First-principles data

According to optB86b-vdW, a bilayer heterojunction with a MoSe2 top layer and a polar CuBiP2Se6 bottom layer (2×2 MoSe2 on the Cu side of a 1×1 polar layer strained to match, P toward MoSe2) (remark: not checked against measurements) has an E_VBM − E_vac (top side) of -5.487 eV and a CB edge position vs. top vacuum level of -4.322 eV. According to r²SCAN+rVV10, 1L HfS2 on 1L ZrS2 in parallel orientation with AbC BcA registry (sites labeled bottom to top, uppercase for anions and lowercase for cations, strained to the same lattice parameter) (remark: not checked against measurements) has an absolute Γ-point VBM position (referenced to the vacuum above) of -6.733 eV, a layer 1 contribution to the VBM (layers counted from the bottom) of 67 %, a layer 2 contribution to the VBM (layers counted from the bottom) of 33 %, a vacuum-aligned CBM at M (top-side vacuum reference) of -5.355 eV, a share of the CBM partial charge density in layer 1 from the bottom of 86 % and a share of the CBM partial charge density in layer 2 from the bottom of 14 %. According to HSE06 on r²SCAN+rVV10 geometries, a 3-layer MoSe2 slab with the stacking sequence AbA-CaC-AbA (sites labeled bottom to top, uppercase for anions and lowercase for cations) (remark: not checked against measurements) has an absolute Γ-point VBM position (referenced to the vacuum above) of -5.506 eV, a layer 1 contribution to the VBM (layers counted from the bottom) of 22 %, a layer 2 contribution to the VBM (layers counted from the bottom) of 57 %, a layer 3 contribution to the VBM (layers counted from the bottom) of 22 %, an E_CBM(0.56 Γ→K) − E_vac (top side) of -3.879 eV and a share of the CBM partial charge density in layer 1 from the bottom of 23 %. At the LDA level, an α-In2Se3-type monolayer of Ga2Se3 (at -1% biaxial strain, relaxed from a polar start, fourfold metal below and sixfold above) (remark: not checked against measurements) shows an E_VBM − E_vac (top side) of -6.076 eV and a CB edge position vs. top vacuum level of -5.072 eV.